Simulation summary

Formula	Space group	Case	Theory	Remark	Distance from the As atom to its nearest neighbour, S (charge +3) [Å]	Distance from the As atom to its nearest neighbour, S (charge -1) [Å]
zinc-blende CdS	F-43m	interstitial arsenic atom (As(i))	DD-RSH-CAM	the guest may have taken a host atom's site	2.26	2.22